Simulation summary

[HSE06-D3(BJ)//r²SCAN+rVV10] amorphous MoO₃ with an OH density of 4.1 nm⁻², as a model of native Mo oxide, reaction O-H* + Ru(EtCp)2 → O-Ru(EtCp)* + EtCpH (Ru(EtCp)2 = bis(ethylcyclopentadienyl)ruthenium) at a full inhibitor layer of bis(dimethylamino)dimethylsilane (bound by SiMe2(NMe2)2 + H* → SiC4H12N* + C2H7N; 2.0 per nm²), A = 1.46 nm² per cell (remark: not checked against measurements; a structure isn't fully relaxed; one patch of a glass that a learned potential made): net reaction energy with reactants and products at infinite separation = 1.07 eV
[optB88-vdW//r²SCAN+rVV10] amorphous Ta2O5 with 4.7 OH per nm², carrying the product of O-H* + RuCp2 → O-Ru(C5H5)* + CpH, reaction Ru(C5H5)* + H2 → RuH(C5H5)* + H* (with that H on an atom that held the fragment), 1.27 nm² cell (remark: not checked against measurements; a bond of the adsorbed molecule is much longer than in the gas; one patch of a glass that a learned potential made; the adsorbed and transition states count from slightly different forms of the surface; the slab has a lower form): ETS − EIS, with the adsorbed state as initial state (IS) = 1.21 eV
[rev-vdW-DF2//r²SCAN+rVV10] bare Cu(111) slab, reaction [C6H5N]H* + Ta(NMe2)5 → [C6H5N]Ta(NMe2)4* + HNMe2 (Ta(NMe2)5 = pentakis(dimethylamido)tantalum) at a full inhibitor layer of aniline (bound by aniline → C6H6N* + ½ H2; 5.4 per nm²), A = 1.48 nm² per cell (remark: not checked against measurements; a lower path may exist; an inhibitor lifts off the surface, over an unknown barrier; from a constrained structure, not a true saddle; includes a rearrangement of the surface; its electronic state is in doubt): transition-state energy relative to the separated reactants = 7.77 eV, ETS − EIS, with the adsorbed state as initial state (IS) = 8.33 eV
[transition-state theory on HSE06-D3(BJ)//r²SCAN+rVV10] amorphous HfO₂ with 6.7×10¹⁴ OH/cm², H2O adsorbed on a full inhibitor layer of trimethoxy(phenyl)silane (bound by SiPh(OMe)3 + H* → SiC8H11O2* + CH4O; 2.5 per nm²), 1.19 nm² slab cell, gas phase at 10 Pa (remark: r2SCAN+rVV10 missed its lab check on layers' densities and losses; one patch of a glass that a learned potential made): base-10 logarithm of the equilibrium fractional coverage of the intact adsorbate at 250 °C, without reactions = -6.8
[HSE06-D3(BJ)//r²SCAN+rVV10] dimerized Ge(100)-(2×1) surface saturated with one H atom per dimer atom, reaction Ge-H* + MoOCl4 → Ge-(MoOCl4·H)*, A = 1.28 nm² per cell (remark: r2SCAN+rVV10 missed its lab check on barriers; a higher saddle may lie on the way; an electron probably moves on adsorption; its electronic state is in doubt): ETS − EIS, with the adsorbed state as initial state (IS) = 1.11 eV
[r²SCAN+rVV10] uncovered cubic TaN(100) in a distorted form, reaction MoO2Br2 → MoO2Br* + Br*, A = 1.54 nm² per cell (remark: not checked against measurements; a structure isn't fully relaxed; other bonds change too; the ideal slab's distortion is peculiar to this cell): annealed-surface reaction energy, separated reactants to adsorbed products = -6.36 eV
[rev-vdW-DF2//r²SCAN+rVV10] amorphous SiO2 with 4.1 OH per nm², bis(cyclopentadienyl)dihydridomolybdenum adsorbed on a full inhibitor layer of acetic acid (bound by AcOH + OH* → C2H3O2* + H2O; 3.4 per nm²), less one molecule per cell,, 1.45 nm² cell (remark: not checked against measurements; one patch of a glass that a learned potential made; the slab has a lower form): molecular adsorption energy (negative if bound) = -0.59 eV
[r²SCAN+rVV10] clean TiN(100), Mo(CO)6 adsorbed on a full inhibitor layer of iodoethane (bound by EtI → C2H5* + I*; 1.7 per nm²), A = 1.78 nm² per cell (remark: its electronic state is in doubt): nearest-neighbour distance from the molecule's O to surface Ti = 2.31 Å, precursor Mo height relative to the top of the undisturbed layer (highest heavy atom) = 1.4 Å, net molecular charge in the adsorbed state (Bader partitioning) = -0.12 e
[optB88-vdW//r²SCAN+rVV10] hydroxylated rutile SnO₂ (110) slab with 4.7 terminal OH/nm² and 4.7 bridging OH/nm², reaction C3H9OSi* + H* → C3H10OSi at a full inhibitor layer of (dimethylamino)trimethylsilane (bound by SiMe3(NMe2) + H* → SiC3H9* + C2H7N; 2.3 per nm²), A = 1.29 nm² per cell (remark: r2SCAN+rVV10 missed its lab check on layers' densities and losses; sensitive to the slab's thickness): ΔE_rxn to the adsorbed products = 0.29 eV, reaction energy with products at infinite separation = 2.47 eV, energy of desorption of the volatile product = 2.17 eV
[optB88-vdW//r²SCAN+rVV10] bare Ru(0001), bis(ethylcyclopentadienyl)ruthenium adsorbed on a full inhibitor layer of (diethylamino)trimethylsilane (bound by SiMe3(NEt2) → SiC7H18N* + ½ H2; 1.9 per nm²), 1.57 nm² cell (remark: not checked against measurements): molecular adsorption energy (negative if bound) = -0.81 eV
[transition-state theory on optB88-vdW//r²SCAN+rVV10] bare Co(0001) slab, reaction MoCl5 → MoCl5* (between the inhibitors) at a full inhibitor layer of butanal (bound by butanal → C4H7O* + ½ H2; 6.1 per nm²), less one molecule per cell,, 1.47 nm² slab cell, gas phase at 10 Pa (remark: not checked against measurements; from a constrained structure, not a true saddle; the adsorbed precursor is ionized, so this holds only at about one per cell; the inhibitors move aside, over an unknown barrier; the product can fall back, so it assumes a further step that takes 1 s; the reference layer relaxed to a lower form; the top may be a constrained point on the way into the layer; with estimated vibrations): log10 of the net rate per site in s⁻¹ at 250 °C, for this reaction in the absence of competing ones = -3.3, log10 of the net rate per site in s⁻¹ at 400 °C, for this reaction in the absence of competing ones = -5.7, log10 of the net rate per site in s⁻¹ at 550 °C, for this reaction in the absence of competing ones = -7.2
[transition-state theory on r²SCAN+rVV10] bare W(110) slab, MoCl5 adsorbed on a full inhibitor layer of FC6H4NH2 (bound by FC6H4NH2 → C6H5NF* + ½ H2; 2.7 per nm²), A = 1.48 nm² per cell (remark: not checked against measurements; each molecule is taken to wait as the bound ion; it binds more strongly between the inhibitors; the adsorbed precursor is ionized, so this holds only at about one per cell; with estimated vibrations): Ea(molecular desorption, 400 °C) in the Arrhenius rate law = 1.68 eV, log10 of the attempt frequency for molecular desorption in s⁻¹ at 400 °C = 16.8, log10 of the rate coefficient for molecular desorption in s⁻¹ at 250 °C = 0.6, log10 of the rate coefficient for molecular desorption in s⁻¹ at 400 °C = 4.3, log10 of the rate coefficient for molecular desorption in s⁻¹ at 550 °C = 6.5